Computed values

r2SCAN+U predicts that Ba2CuZnCr2F14 (C2/c) has an electron effective mass along c of 39 m0.

DFT (r2SCAN) gives Li3InPu3S8 (R-3m) a DOS at the Fermi level (SOC included) of 0.63 per eV per atom.

r2SCAN+U gives LuMnF5 (C2/c) an electron effective mass at 4° from the c axis of 0.57 m0, a me* along b of 0.58 m0 and a conduction-band effective mass 4° off the bc-plane normal of 0.65 m0.

r2SCAN+rVV10 gives Cs2PtBr2Cl2 (Pmm2) a me* along b of 0.66 m0, an electron effective mass along c of 0.69 m0 and a conduction-band effective mass along a of 15 m0.